Computed values

Q: What does rev-vdW-DF2 give for the reaction MoO2Cl2* + Si* → MoO2Cl* + SiCl* on Si-terminated Mo3Si(110) precovered with 11.8 O per nm² (slab area 1.35 × 10⁻¹⁴ cm² per cell) (remark: the layer has a lower arrangement that the search missed; the barrier may be too high, as the path starts above the reactants' lowest state; the surface itself rearranges; the layer rearranges into a higher form than its reference, and a lower one may exist)?
A: The Mo-Cl distance in the transition state (breaking bond) is 2.68 Å, the Cl-Si distance in the transition state (forming bond) is 2.58 Å, the magnitude of the transition state's imaginary frequency (rigid slab) is 103 cm-1, the net Bader charge on the adsorbate in the transition state is -0.91 e and the zero-point correction to the forward barrier is -0.03 eV.

Q: What does rev-vdW-DF2 give for the reaction MoCl<sub>4</sub>* + SiI<sub>3</sub>* → MoCl<sub>3</sub>* + SiClI<sub>3</sub>* on Si-terminated hexagonal MoSi<sub>2</sub>(10-11) (remark: the surface itself rearranges; a lower path, on which other bonds change too, may exist)?
A: The Mo-Cl distance in the transition state (breaking bond) is 3.35 Å, the Cl-Si distance in the transition state (forming bond) is 2.64 Å, the magnitude of the transition state's imaginary frequency (rigid slab) is 56 cm-1, the net Bader charge on the adsorbate in the transition state is -1.38 e and the zero-point correction to the forward barrier is 0.00 eV.